Calculated properties

niobium tungsten oxide Nb3WO8 (Pm-3m, cubic), uniaxially strained by +1.6% along [111] / SevenNet-l3i5 (machine-learned potential) / mean atomic volume 10.8 Å^3/atom
SbSe2S3F (P1, triclinic) / r²SCAN+D3(BJ) / enthalpy of formation -0.46 eV per atom
spinel CdIn2O4, +1% (110) biaxial strain / HSE06 / calculated lowest direct bandgap 2.556 eV
Sr-Mg-Cd compound SrMg3Cd2 (P6/mmm, hexagonal) / PBEsol / min. optical phonon freq. at Γ (imag. as negative) 72.90 1/cm / ρab (phonon-limited, 300 K) 16.93 micro-ohm cm / phonon contribution to the c-axis resistivity at 300 K 13.61 micro-ohm cm / electron-phonon coupling strength λ 0.351 / mean free path le of conduction electrons at 300 K 9.826 nm
V-Pd-Zn compound VPd2Zn (P4/mmm, tetragonal) / PET-OMat-S (machine-learned potential) / mean atomic volume 14.3 Å^3/atom
ZnCdHg2Te4 (P-42m) / PET-OMAD-S+D3(BJ) (machine-learned potential) / mean atomic volume 31.5 Å^3/atom
TaSiBi (P4/nmm, tetragonal) / PET-OMAD-S (machine-learned potential) / elastic stiffness coefficient c44 97.07 GPa / Hill-averaged Poisson ratio 0.253 / longitudinal sound velocity vl (polycrystalline) 4.233 km/s / polycrystalline shear wave velocity 2.435 km/s / Debye temperature (elastic) 300.6 K
molybdenum iron silicide MoFe3Si2 (P4/mmm, tetragonal) / PBEsol / mean atomic volume 11.0 Å^3/atom